DFT results

Compound & Space group & System & Method & Cell volume per atom [Å3/atom] \\
\hline
Cu2Ga2SeS3 & C2, monoclinic & - & DFT-PBEsol & 19.0 \\
Ta3Ru4Cu & Pmmm, orthorhombic & +1.5% [001] uniaxial strain & HISS+SOC & 15.0 \\